- the aqueous cleavage of the Ga-P bond of Ga(OH)2(H2O)-PH2 (a cluster model of GaP) by acid hydrolysis with H3O⁺, 3 further explicit waters, etchant at 1 mol/L, hydrolysis: ωB97M-V/C-PCM//B3LYP-D4 (remark: this method missed its lab check; the metal has fewer neighbors than in many solids, so may react far more easily than its film; the metal may hold too few waters; ωB97M-V's barriers on metals are below measured ones) Gibbs energy barrier at 25 °C (largest rise from the reactants or any minimum reached first) 66.0 kJ/mol, log10 of the Eyring rate per bond in s⁻¹ (25 °C, 1 mol/L of etchant) 1.2
- gaseous MoCp2H, name: bis(cyclopentadienyl)hydridomolybdenum: binary-encounter-Bethe (BEB) theory on Hartree-Fock orbitals with an ωB97M-V threshold (remark: not checked against measurements; Hartree-Fock's electronic state may differ from DFT's) total electron-impact ionization cross section at 8 eV 0.337 Å², total electron-impact ionization cross section at 10 eV 1.19 Å², total electron-impact ionization cross section at 12 eV 3.12 Å², total electron-impact ionization cross section at 15 eV 6.00 Å², total electron-impact ionization cross section at 20 eV 11.6 Å², total electron-impact ionization cross section at 30 eV 19.8 Å²
- gas-phase ligand exchange between MoO₂Cl₂ and Zn(C₂H₅)₂ to form MoO₂(C₂H₅)Cl and Zn(C₂H₅)Cl: ωB97X-D3(BJ) Mo-C distance (new bond in the first product) 2.09 Å, Mo-C Mayer bond order (new bond in the first product) 1.02, Hirshfeld charge on the Mo in the first product 0.88 e, Zn-Cl distance (new bond in the second product) 2.11 Å, Zn-Cl Mayer bond order (new bond in the second product) 1.02, Hirshfeld charge on the Zn in the second product 0.50 e
- gaseous ZnCl(O2CH)⁻, doublet, anion of: chloro(formato)zinc: ωB97X-D3(BJ) Hirshfeld charge on the Zn atom 0.09 e, Hirshfeld charge on the Cl atom -0.51 e, Hirshfeld charge on the formato ligand -0.59 e, Hirshfeld spin population on the Zn atom 0.81, Hirshfeld spin population on the Cl atom 0.09, Hirshfeld spin population on the formato ligand 0.10
- pristine copper (111) substrate, Ti atom (bonded to 4 Br, and to 3 Cu of the surface) of intact adsorbed TiBr4, areal coverage of 1.14 per square nanometer: r2SCAN on r2SCAN+rVV10 geometries Bader charge of Ti (ground state) 1.61 e, Bader charge of Ti (with the core hole, counting its charge) 1.24 e, adsorbate's gain of Bader electrons with the core hole (which overstates the charge transfer) 1.24
- dissociative electron ionisation of isolated Rh(CO)(NO) (products: Rh(NO), CO⁺, 2 e⁻): PBE0-D3(BJ)//ωB97X-D3(BJ) (remark: not checked against measurements) thermochemical threshold energy at 0 K 16.04 eV
- pristine molybdenum (110) substrate, In atom (in CH3In; bonded to C, and to 4 Mo of the surface) of reacted InMe3 (split into CH3In (on Mo) and 2 × CH3 (on Mo)), areal coverage of 0.89 per square nanometer: r2SCAN ΔSCF on r2SCAN+rVV10 geometries (remark: not checked against measurements; other products may be lower) core-level In 3d5/2 binding-energy shift (relative to In bonded to 3 C in gaseous InMe3, after adding the adsorbate-free surface's work function) -2.43 eV, initial-state part of the In 3d5/2 shift (relative to In bonded to 3 C in gaseous InMe3, after adding the adsorbate-free surface's work function) 0.91 eV, final-state (screening) part of the In 3d5/2 shift (relative to In bonded to 3 C in gaseous InMe3, after adding the adsorbate-free surface's work function) -3.34 eV
- gaseous NMe2Pr, name: N,N-dimethylpropylamine: PBE0-D3(BJ)//ωB97X-D3(BJ) vertical ionization energy 8.11 eV, adiabatic ionization energy 7.36 eV
- amorphous InGaO_x (In/Ga = 2/1), In atom (bonded to 5 O at 2.08 to 2.33 Å), undefected host, quenched structure no. 1: HSE06 on r2SCAN geometries (remark: such values missed their lab check, which had only other elements; a learned potential made the glass) quadrupole coupling C_Q of ¹¹⁵In -230 MHz
- amorphous In₂O₃, O atom (bonded to 4 In; 3.00 Å from the defect) at interstitial H (charge -1; as H on metal; nearest metals In at 1.7 Å, In at 2.0 Å, In at 3.0 Å, In at 3.1 Å and In at 3.1 Å): LAK on r2SCAN geometries (remark: such values missed their lab check; a learned potential made the glass; usually not the lowest form at this charge; includes a lasting rearrangement of the glass) quadrupole coupling C_Q of ¹⁷O -3.82 MHz
- low-density a-InGaZnO₄ model with ρ = 5.53 g·cm⁻³, O atom (bonded to 1 Ga and 3 Zn; 2.65 Å from the defect) at interstitial H (charge -1; as H on metal; nearest metals Zn at 1.8 Å, In at 1.9 Å, Ga at 2.6 Å, Zn at 2.7 Å and Ga at 3.4 Å): r2SCAN (remark: such values missed their lab check; a learned potential made the glass; usually not the lowest form at this charge; the sign means little, as η is near 1) quadrupole coupling C_Q of ¹⁷O 1.48 MHz, field-gradient asymmetry η 0.97
- AlHF* → AlH* + F* on Ir(111): optB88-vdW//rev-vdW-DF2 (remark: this method puts whole depositions too far uphill; a bond is so stretched that an adsorbate may be little more than its pieces) reaction energy (each species adsorbed separately) 2.40 eV
- amorphous Al2O3 with 7.2 OH per nm², full inhibitor layer of ethanol (bound by EtOH + OH* → C2H5O* + H2O), 1.11 nm² cell, 5.4 molecules per nm²: r2SCAN+rVV10 (remark: one patch of a glass that a learned potential made; the slab has a lower form) diameter of the widest opening once the most weakly held molecule is removed 3.6 Å, fraction of the surface covered by the molecules' van der Waals spheres 0.85, diameter of the widest opening 1.3 Å, mean height of the molecules' top atoms above the surface 2.5 Å
- the gas-phase dissociation LaH⁺ → La⁺ + H: ωB97M-V//ωB97X-D3(BJ) (remark: not checked against measurements; an atom's spin-orbit lowering may be too small) dissociation energy at 0 K 2.71 eV
- gaseous La(NH2)2⁺, singlet, cation of: diamidolanthanum: ωB97X-D3(BJ) Hirshfeld charge on the La atom 1.37 e, Hirshfeld charge on each amido ligand -0.18 e
- wurtzite GaN with In on 33.3% of the cation sites, (0001) film at -1% biaxial strain, one quasi-random Ga32In16N48 cell: LDA (remark: not checked against measurements) electromechanical coupling kt² 1.9 %
- [Cu(C₂H₃O₂)(H₂O)] in water, linear, singlet, ligand bound by 1 carboxyl O; ligand, in any protonation state: acetate: B3LYP-D4/C-PCM with 12 explicit outer waters mean bond length from Cu to the ligand's carboxyl O 1.883 Å, mean bond length from Cu to water 1.900 Å, number of hydrogen bonds donated to the outer waters 2, number of hydrogen bonds accepted from the outer waters 4
- adsorbed CNH on Al-terminated RuAl(100): optB88-vdW//rev-vdW-DF2 (remark: the same calculation in rev-vdW-DF2 missed its lab check) formation energy (against CH4(g), NH3(g) and H2(g)) 1.92 eV
- a 6-atom Fe cluster on monolayer MoS2, lowest form found, unreacted with the surface: rev-vdW-DF2 (remark: the same calculation in r2SCAN+rVV10 missed its lab check) binding energy per atom against isolated adatoms (positive if bound) 0.96 eV, energy per atom relative to the bulk metal 1.79 eV, binding energy per atom against free atoms (positive if bound) 3.24 eV
- Si dangling bond back-bonded to two Si and one O near the interface of the HfO₂/SiO₂/Si(001) stack, 0.5 Å into the Si from interface 4, the lower (001) face of Si against SiO2, total charge 0, reaction: among the atoms of Si-H + HF, a step that breaks Si-H, O-H and Hf-F and forms Si-F, Hf-H and H-H: r2SCAN (remark: one path at one site in one model; the start differs between HSE06 and r2SCAN; not checked against measurements) reaction energy (final less initial state) -0.97 eV
- reaction O2* → 2 O* on Mo/Si-terminated tetragonal MoSi2(110): r2SCAN+rVV10//rev-vdW-DF2 (remark: not checked against measurements) reaction energy (each species adsorbed separately) -4.33 eV
- Ru(0001), with a quarter layer of O in hcp hollows (2×2), Cr atom (in C5CrO5; bonded to 5 C, and to 3 Ru of the surface) of reacted Cr(CO)6 (split into C5CrO5 (on Ru) and CO (on Ru)), coverage 0.99 per nm²: r2SCAN ΔSCF on r2SCAN+rVV10 geometries (remark: not checked against measurements; other products may be lower; less sure for a transition metal in a compound) core-level Cr 2p3/2 binding-energy shift (relative to Cr bonded to 6 C in gaseous Cr(CO)6, after adding the adsorbate-free surface's work function) -2.42 eV, initial-state part of the Cr 2p3/2 shift (relative to Cr bonded to 6 C in gaseous Cr(CO)6, after adding the adsorbate-free surface's work function) 0.22 eV, final-state (screening) part of the Cr 2p3/2 shift (relative to Cr bonded to 6 C in gaseous Cr(CO)6, after adding the adsorbate-free surface's work function) -2.64 eV
- gas-phase reaction CuCl(CNMe) → CuCl + CNMe, CNMe: methyl isocyanide: a collision-limit estimate on CCSD(T)//PBE0-D3(BJ) (remark: not checked against measurements) log10 of an upper bound on the high-pressure rate constant in s⁻¹ (200 °C) -7.8, log10 of an upper bound on the high-pressure rate constant in s⁻¹ (300 °C) -3.4, log10 of an upper bound on the high-pressure rate constant in s⁻¹ (400 °C) -0.3
- In-Ga-Zn oxide (amorphous, 2:1:1 metal atomic ratio), O atom (bonded to 1 In, 1 Ga and 2 Zn; 3.04 Å from the defect) at an O vacancy holding two H (charge 0; as two H on metals; the missing O was bonded to 1 In, 1 Ga and 1 Zn; nearest metals Zn at 1.5 Å, Ga at 2.0 Å, In at 2.2 Å, Ga at 2.8 Å and Zn at 3.7 Å): LAK on r2SCAN geometries (remark: such values missed their lab check; a learned potential made the glass) quadrupole coupling C_Q of ¹⁷O -2.30 MHz